ScYC3N6 in Cm; OFR2; volume 11.7 Å³ per atom
NiCdC2O6 in R-3, Co-for-Ni substitution, 1-in-7 replacement; PBEsol+DMFT; largest lasting moment of a d shell in the paramagnet 2.858 μB; largest instantaneous moment of a d shell 2.882 μB
Co2Ni3 in I4/mmm; WC; density of states within about 0.2 eV of the Fermi level 1.018 states/eV per atom; spin polarisation near the Fermi level -69.64 %; largest spin moment on one atom 1.664 μB
TlAsTe2 (11-20) surface in R3m, film 8.3 angstroms in thickness; DFT (r2SCAN); surface energy 0.15 J/m²
Pt2TiHfSe8, nanosheet; DFT-LDA; calculated widest gap near the Fermi level 0.751 eV; calculated gap between filled and empty levels 0.751 eV
HfZr2Se3Te3 in Cm, sheet, 1 layer; r2SCAN+SOC; calculated band gap 0.00 eV
Zr2AuGe2 in P4/mbm, (100) surface, 6.8 Å film; HISS (remark: doubtful: it includes the strain energy of another functional's geometry); surface energy 1.76 J/m²
Ag2HgSiSeTe3 in Cm; PET-OMat-S (machine-learned potential); shear modulus (Hill average) 10.02 GPa; Young's modulus (Hill average) 27.27 GPa; Poisson's ratio (Hill average) 0.361; longitudinal speed of sound in a polycrystal 2.752 km/s; transverse speed of sound in a polycrystal 1.284 km/s; elastic Debye temperature 137.1 K
FeTa (110) surface in Pm-3m, film 10.7 angstroms in thickness; DFT (r2SCAN) (remark: doubtful: it includes the strain energy of another functional's geometry); surface energy 2.78 J/m²
NbRu2Al in Fm-3m, V substituting for Ru, 1 in 16; rVV10 (remark: doubtful: it includes the strain energy of another functional's geometry); substitution energy 1.25 eV
RuU2C2 in I4/mmm, N-for-C substitution, 1-in-10 replacement; DFT-LDA; density of states within about 0.4 eV of the Fermi level 1.626 states/eV per atom; net spin moment of the cell 0.001 μB; largest spin moment on one atom 0.000 μB
Zn3HgCd2S6 in P3m1, neutral interstitial Li, simulation box of 36 atoms; hybrid DFT (HSE06) (remark: doubtful: the k-mesh, or the interpolation on it, may be too coarse); calculated widest gap near the Fermi level 1.831 eV